DFT results

formula & functional & dissociation energy of the complex back to reactants [kJ mol⁻¹] & insertion barrier relative to separated reactants [kJ mol⁻¹] & ΔE_rxn [kJ mol⁻¹] \\
\hline
H₃Si–AsH₂ bond insertion by CF(OCH₃) & r²SCAN (Psi4) & 6.07 & 21.57 & -130.70 \\